1. free-standing (011) slab of polar orthorhombic (Pca21) Hf0.5Zr0.5O2 with 8 cation layers, polarization along the c axis, alternating Hf/Zr layers, per 37 Å² surface cell: 2 adsorbed H2O per side, 1 H⁺ moved from the positive to the negative side: one-shot HSE06 on r2SCAN+rVV10 orbitals and geometries (remark: not checked against measurements; rough, as the bare film leaves this phase) total adsorption energy E_ads of H2O per cell, referenced to the clean film (negative = exothermic) -4.553 eV
2. a free-standing (101) film of 8 cation layers cut from non-polar orthorhombic (Pbcn) ZrO2, indexed on a 5.0 × 5.6 × 5.2 Å cell, with 2 H2O taken up on each face per 41 Å² cell: PBEsol on r2SCAN+rVV10 geometries (remark: the same calculation in r2SCAN+rVV10 missed its lab check; the Pbcn crystal isn't quite a minimum; it may have no barrier to the lower form; rough, as the bare film leaves this phase; only metastable) total-energy change on adsorption per H2O added to the pristine slab (negative if stabilizing) -1.012 eV
3. a free-standing (011) film of 8 cation layers cut from polar orthorhombic (Pca21) HfO2, polar axis c, with 1 × (O added as a peroxide) on each face per 37 Å² cell: one-shot HSE06 on r2SCAN+rVV10 orbitals and geometries (remark: not checked against measurements; includes the effect of the field from its faces' net charge; it may have no barrier to the lower form; rough, as the bare film leaves this phase; only metastable) E_ads per O bound as peroxide (vs. bare film + O2, negative if favorable) 1.201 eV